DFT results

According to r2SCAN molecular dynamics, a PKA on the Ga sublattice of GaSb in F-43m, No. 216 (11.9 eV PKA bonded to 4 Sb, 144-atom supercell, 0 K, recoil along [1 1 0.17], 28° from the direction to a bonded neighbor, impact parameter 0.5 Å relative to the Ga atom 4.3 Å ahead, single trajectory) has a PKA displacement at t = 57.33 fs of 2.09 Å, a PKA displacement at t = 89.05 fs of 2.95 Å, a PKA displacement at t = 132.29 fs of 3.75 Å, a PKA displacement at t = 199.79 fs of 4.29 Å, a PKA displacement at t = 289.79 fs of 4.92 Å and a PKA displacement at t = 439.79 fs of 5.40 Å.